Calculated properties

Compound  Case  Functional  Remark  ASR (area-specific resistance) [fΩ m²]  Mean electron reflection probability [%]  Specific Landauer conductance (per unit area) [×10¹⁵ S/m²]
the fcc Cu(111) / one sheet of 2H-MoS2 / fcc Cu(111) junction  listed from the bottom up, matched at 19:12:19 surface cells, strained by up to 0.1%, each crystal's close-packed rows turned from the last one's by 7° then 7°, the two leads twinned, taking the sheet's zigzag rows  r2SCAN + Landauer transport  this method missed its lab check on sharp joins of pure metals; an idealized interface  2.29  72.0  0.3148